Calculated properties

Task: estimate the r2SCAN+rVV10 result for a Pca2_1 Hf0.5Zr0.5O2 (011) slab in vacuum (4 cation layers) (c-axis polarization, alternating hafnium and zirconium planes, uptake of 1 OH⁻ per 37 Å² on the positive face and as many H⁺ on the negative face) (remark: not checked against measurements).
Answer: mean bond length of O bound to 2 cations (at the polarization's positive face) 1.98 Å, mean Bader charge of O bound to 2 cations (at the polarization's positive face) -1.25 e, mean bond length of O bound to 3 cations (at the polarization's positive face) 2.10 Å, mean Bader charge of O bound to 3 cations (at the polarization's positive face) -1.29 e, mean bond length of OH bound to 1 cation (at the polarization's positive face) 1.93 Å and mean Bader charge of OH bound to 1 cation (at the polarization's positive face) -0.63 e